DFT results

Crystal; Space group; System; measured; Theory; Remark; Result
C1 Ga4; R-3m; biaxial ε∥ = +0.5%, (0001) plane; -; DFT (PBEsol); -; density of electronic states g(E) within roughly 0.4 eV on either side of the Fermi level 0.261 states/eV per atom
ζ-Fe2N-type ditungsten carbide; -; -; -; DFT (PBE); -; density of electronic states g(E) within roughly 0.4 eV on either side of the Fermi level 0.472 states/eV per atom
Fe3 Ru1 W2; Ama2; +1% biaxial (010) strain at constant perpendicular cell length; -; DFT (PBEsol); doubtful; "density of electronic states g(E) within roughly 0.4 eV on either side of the Fermi level 1.148 states/eV per atom; DOS spin polarization near EF 6.28 %; maximum atom-resolved spin moment 1.321 Bohr magnetons; strain energy Es 4.778 meV per atom; average in-plane stress (σxx + σyy)/2 (tensile > 0) 6.377 GPa"
Mo3 Re1 S4 Se4; P3m1; biaxial ε∥ = -1.5%, (0001) plane; -; PBE+D3(BJ); -; "density of electronic states g(E) within roughly 0.4 eV on either side of the Fermi level 0.248 states/eV per atom; DOS spin polarization near EF 14.87 %; maximum atom-resolved spin moment 0.312 Bohr magnetons; strain energy Es 5.853 meV per atom; average in-plane stress (σxx + σyy)/2 (tensile > 0) -3.076 GPa"
nickel; Fm-3m; ↑↓↑↓ spin stacking of (001) planes; -; DFT (PBE); doubtful; density of electronic states g(E) within roughly 0.4 eV on either side of the Fermi level 2.095 states/eV per atom
C1 Hf3 Mo3 N5; P2/m; lattice parameters set to Hf3Zr3CN5 values; -; DFT (PBE); -; density of electronic states g(E) within roughly 0.4 eV on either side of the Fermi level 0.447 states/eV per atom
C1 Hf1 N5 V5; P3m1; -3.6% biaxial (0001) strain at constant perpendicular cell length; -; r2SCAN meta-GGA; -; "density of electronic states g(E) within roughly 0.4 eV on either side of the Fermi level 0.538 states/eV per atom; strain energy Es 53.04 meV per atom; average in-plane stress (σxx + σyy)/2 (tensile > 0) -27.48 GPa"
MoSTe; P3m1; +0.5% biaxial strain in the (0001) plane; -; DFT-LDA; -; density of electronic states g(E) within roughly 0.4 eV on either side of the Fermi level 0.114 states/eV per atom
Ag3 Cu11 Ir2; P3m1; -; -; vdW-DF; -; density of electronic states g(E) within roughly 0.4 eV on either side of the Fermi level 0.423 states/eV per atom
HfNbO4; P21/c; -; -; DFT (PBE); doubtful; density of electronic states g(E) within roughly 0.4 eV on either side of the Fermi level 0.535 states/eV per atom
C3 Ge3 Pb4 Sn2; P3m1; -; -; DFT (PBEsol); -; density of electronic states g(E) within roughly 0.4 eV on either side of the Fermi level 0.321 states/eV per atom
C3 Ta2 Zr1; C2/c; -; -; vdW-DF-cx; -; "density of electronic states g(E) within roughly 0.4 eV on either side of the Fermi level 0.285 states/eV per atom; energy relative to the Immm ordering 0.017 meV per atom"
Ta5MoN6; P-6m2; +1.2% biaxial strain in the (0001) plane; -; vdW-DF-C09; -; "density of electronic states g(E) within roughly 0.4 eV on either side of the Fermi level 0.168 states/eV per atom; strain energy Es 7.349 meV per atom; average in-plane stress (σxx + σyy)/2 (tensile > 0) 9.213 GPa"
Si6 Ta3 V7; P-62m; -; -; DFT (PBE); -; density of electronic states g(E) within roughly 0.4 eV on either side of the Fermi level 0.756 states/eV per atom
TiMo4Cr3N8; P3m1; -; -; LAK; -; density of electronic states g(E) within roughly 0.4 eV on either side of the Fermi level 0.530 states/eV per atom
B5 In1 N3 P3; P3m1; -; -; r2SCAN meta-GGA; -; density of electronic states g(E) within roughly 0.4 eV on either side of the Fermi level 0.090 states/eV per atom
Ba1 O9 Ru3 Sr2; Cmmm; biaxial ε∥ = -3%, (100) plane; -; DFT (PBE); -; "density of electronic states g(E) within roughly 0.4 eV on either side of the Fermi level 0.585 states/eV per atom; DOS spin polarization near EF -2.46 %; strain energy Es 21.88 meV per atom; average in-plane stress (σxx + σyy)/2 (tensile > 0) -9.290 GPa"
Ba4 Cr2 Mo1 O12 W1; I4/mmm; lattice parameters set to Sr4MoWCr2O12 values; -; DFT-LDA; -; "density of electronic states g(E) within roughly 0.4 eV on either side of the Fermi level 0.341 states/eV per atom; DOS spin polarization near EF 30.94 %; maximum atom-resolved spin moment 1.905 Bohr magnetons"
Co3 O6 Pd1 Pt2; C2/m; under 16 GPa; -; r2SCAN meta-GGA; -; density of electronic states g(E) within roughly 0.4 eV on either side of the Fermi level 0.178 states/eV per atom
N3 Nb2 Si1; P-3m1; biaxial ε∥ = -1.2%, (0001) plane; -; DFT (PBEsol); -; density of electronic states g(E) within roughly 0.4 eV on either side of the Fermi level 0.316 states/eV per atom
δ3-molybdenum mononitride; -; initial structure: P63mc; -; DFT-LDA; -; density of electronic states g(E) within roughly 0.4 eV on either side of the Fermi level 0.396 states/eV per atom
La2 Mn1 Sb4; P-4m2; +5.4% shear deformation between [100] and [001]; -; DFT-LDA; -; "density of electronic states g(E) within roughly 0.4 eV on either side of the Fermi level 0.439 states/eV per atom; maximum atom-resolved spin moment 3.575 Bohr magnetons"
Al8 Cu3 Ir1; C2; -; -; DFT (PBE); -; density of electronic states g(E) within roughly 0.4 eV on either side of the Fermi level 0.352 states/eV per atom
Mn1 Pd2; Pnma; biaxial ε∥ = +2%, (001) plane; unstrained Mn1 Pd2 (orthorhombic, Pnma): ordered moment 4 μB (powder, for Mn, sample with 32 at% Mn, neutron diffraction); DFT (PBEsol); -; "density of electronic states g(E) within roughly 0.4 eV on either side of the Fermi level 0.520 states/eV per atom; maximum atom-resolved spin moment 3.782 Bohr magnetons; strain energy Es 10.05 meV per atom; average in-plane stress (σxx + σyy)/2 (tensile > 0) 5.513 GPa"
Cr2 Mo1 N4 W1; P3m1; P3m1 ordered phase, 9% dissimilar pairs; -; DFT (PBE); -; density of electronic states g(E) within roughly 0.4 eV on either side of the Fermi level 0.580 states/eV per atom
Pd1 S1 Se1; Pca21; -; -; LAK; doubtful; density of electronic states g(E) within roughly 0.4 eV on either side of the Fermi level 0.131 states/eV per atom
ordered Ta0.5Nb0.5N; Cm; -; -; DFT (PBE); -; "density of electronic states g(E) within roughly 0.4 eV on either side of the Fermi level 0.090 states/eV per atom; energy difference ΔE with respect to the Imm2 arrangement having 58% dissimilar-atom pairs -1.071 meV per atom"
RhCoCuNi; C2; -; -; AM05; -; "density of electronic states g(E) within roughly 0.4 eV on either side of the Fermi level 1.333 states/eV per atom; DOS spin polarization near EF -46.98 %; maximum atom-resolved spin moment 1.853 Bohr magnetons"
C5 Nb2 Ta1 W3; Cm; -; -; DFT (PBE); -; density of electronic states g(E) within roughly 0.4 eV on either side of the Fermi level 0.392 states/eV per atom
Mo2 S7 Se1 Ta2; P3m1; lattice parameters set to Mo2V2S7Se values; -; DFT (PBE); doubtful; density of electronic states g(E) within roughly 0.4 eV on either side of the Fermi level 0.346 states/eV per atom
Mo1 Nb1 S8 Ti2; P3m1; -; -; DFT (PBE); -; density of electronic states g(E) within roughly 0.4 eV on either side of the Fermi level 0.383 states/eV per atom
HfTa5Ti4Si6; Amm2; -; -; DFT (PBEsol); -; density of electronic states g(E) within roughly 0.4 eV on either side of the Fermi level 0.665 states/eV per atom